First-principles data

DFT (LDA) gives Zr on the Ni site (8-fold site) in Ti$_{3}$Ni$_{4}$ in R$\bar{3}$ (12.5% Zr) a density of states within about 0.4 eV of the Fermi level of 1.085 states/eV per atom.

DFT-r2SCAN gives Ba$_{2}$Pd$_{6}$SnSb in C2/m a density of states within about 0.4 eV of the Fermi level of 0.419 states/eV per atom.

DFT-PBEsol gives Al on the Si site (site 5 of 5) in Sn$_{3}$Si$_{5}$C$_{6}$Ge$_{2}$ in P1 (1 in 10) a density of states within about 0.4 eV of the Fermi level of 0.065 states/eV per atom.

SG4 predicts that CrGa$_{4}$ in Im$\bar{3}$m has a density of states within about 0.4 eV of the Fermi level of 0.264 states/eV per atom.

r2SCAN+SOC gives Pd on the Ru site in RuSn$_{2}$ in I4/mcm (1 in 8) a density of states within about 0.4 eV of the Fermi level of 0.537 states/eV per atom.

PBEsol+SOC gives YbFe2 in P63/mmc (remark: 4f moments left out) a density of states within about 0.4 eV of the Fermi level of 1.225 states/eV per atom, a largest spin moment on one atom of 1.745 μB and a largest orbital moment on one atom, in size of 0.043 μB.

r2SCAN+SOC gives Hf on the Sc site (14-fold site) in Sc$_{3}$GeN in Cmcm (1 in 18) a density of states within about 0.4 eV of the Fermi level of 0.591 states/eV per atom.

DFT-r2SCAN predicts that Pd$_{5}$InSe in P4/mmm has a density of states within about 0.4 eV of the Fermi level of 0.405 states/eV per atom.

HSEsol predicts that In on the Sc site in Sc$_{2}$BiSe in R$\bar{3}$m (1 in 14) has a density of states within about 0.4 eV of the Fermi level of 0.364 states/eV per atom.

DFT-HSE06 gives LaIr$_{3}$Zn$_{2}$ in P6/mmm a density of states within about 0.4 eV of the Fermi level of 0.516 states/eV per atom.

DFT-r2SCAN predicts that a neutral vacant F site in Cs$_{2}$BiF$_{6}$ in P$\bar{3}$m1 (27-atom cell) (remark: doubtful: the average over energy may be far from the value at the Fermi level itself, and can even change the other way) has a density of states within about 0.4 eV of the Fermi level of 0.172 states/eV per atom.

DFT-HSE06 predicts that a neutral vacant La site in La$_{2}$Co$_{2}$Si in R$\bar{3}$m (35-atom cell) has a density of states within about 0.4 eV of the Fermi level of 0.760 states/eV per atom.

DFT-HSE06 predicts that TiNi5As in P4/mmm has a density of states within about 0.4 eV of the Fermi level of 0.315 states/eV per atom.

r2SCAN+D3(BJ) gives Na on the Ge site in Cu$_{2}$GeS$_{3}$ in Imm2 (1 in 5) a density of states within about 0.4 eV of the Fermi level of 0.388 states/eV per atom.

OFR2 gives TaW$_{4}$MoN$_{6}$ in P3m1 a density of states within about 0.4 eV of the Fermi level of 0.669 states/eV per atom.

DFT-PBEsol predicts that Li substituting for Ru in CsCl-type RuSi in Pm-3m (1 in 16) has a density of states within about 0.4 eV of the Fermi level of 0.206 states/eV per atom.

vdW-DF3-opt2 gives Pd$_{5}$CuSn$_{2}$ in Pbam a density of states within about 0.4 eV of the Fermi level of 0.371 states/eV per atom.

DFT-r2SCAN predicts that Au$_{4}$GeBi$_{2}$ in P2$_{1}$/m has a density of states within about 0.4 eV of the Fermi level of 0.380 states/eV per atom.

r2SCAN+rVV10 predicts that As on the Co site in Heusler MnCo$_{2}$Ge (12.5% As) has a density of states within about 0.4 eV of the Fermi level of 0.349 states/eV per atom, a spin polarisation near the Fermi level of 21.69 %, a net spin moment of the cell of 22.63 μB and a largest spin moment on one atom of 3.492 μB.

DFT-r2SCAN gives a neutral vacant Sn site in Ti$_{2}$Ir$_{2}$Sn in P4/mbm (30-atom cell) a density of states within about 0.4 eV of the Fermi level of 0.498 states/eV per atom.

HISS predicts that Mg$_{2}$Sc$_{2}$Au$_{2}$AgZn in P$\bar{4}$m2 has a density of states within about 0.4 eV of the Fermi level of 0.407 states/eV per atom.

DFT-r2SCAN gives neutral antisite Nb on the Al sublattice (next to 8 Al, 2 Mo, 1 Nb and 1 Ti) in TiNbMo$_{2}$Al$_{12}$ in I4/mmm (32-atom cell) a density of states within about 0.4 eV of the Fermi level of 0.355 states/eV per atom.

r2SCAN+rVV10 gives Co2PtCu5 in Cmmm a density of states within about 0.4 eV of the Fermi level of 0.551 states/eV per atom, a spin polarisation near the Fermi level of -48.41 % and a largest spin moment on one atom of 2.032 μB.

DFT-r2SCAN gives Ge on the In site in La$_{2}$Sc$_{2}$In$_{2}$O in I4/mmm (1 in 10) a density of states within about 0.4 eV of the Fermi level of 0.653 states/eV per atom.

r2SCAN+rVV10 gives IrNi$_{3}$Si$_{2}$ in Pmc2$_{1}$ a density of states within about 0.4 eV of the Fermi level of 0.289 states/eV per atom.

r2SCAN+rVV10 gives Hf$_{3}$Ir$_{3}$Co$_{3}$Al$_{2}$In in Imm2 a density of states within about 0.4 eV of the Fermi level of 0.269 states/eV per atom, a spin polarisation near the Fermi level of 83.54 % and a largest spin moment on one atom of 1.319 μB.

DFT-r2SCAN gives Zr$_{3}$NbRu in R3m a density of states within about 0.4 eV of the Fermi level of 0.870 states/eV per atom and an energy of mixing from Zr4Ru and Nb4Ru in the R-3m structure of 7.055 meV/atom.

DFT-HSE06 gives Zr$_{4}$Co$_{7}$Ge$_{6}$ in Im$\bar{3}$m a density of states within about 0.4 eV of the Fermi level of 0.447 states/eV per atom.

DFT-PBEsol predicts that FeCo$_{11}$Ni$_{3}$Cu$_{3}$ in P31m (middle pair) has a density of states within about 0.4 eV of the Fermi level of 0.986 states/eV per atom, a spin polarisation near the Fermi level of -49.83 %, a net spin moment of the cell of 43.58 μB, a largest spin moment on one atom of 2.381 μB and an interaction energy of the pair (negative for attraction) of 0.097 eV.

DFT-r2SCAN predicts that Ir on the Si site in D88 Ti$_{5}$Si$_{3}$ (1 in 12) has a density of states within about 0.4 eV of the Fermi level of 0.725 states/eV per atom.

DFT (LDA) gives V3Ag2SbS6 in P-62m a density of states within about 0.4 eV of the Fermi level of 0.547 states/eV per atom.

DFT-r2SCAN gives Au on the Pt site (next to 3 Pt and 9 Rh) in Rh$_{7}$Pt$_{5}$ in C2/m (10% Au) a density of states within about 0.4 eV of the Fermi level of 1.511 states/eV per atom.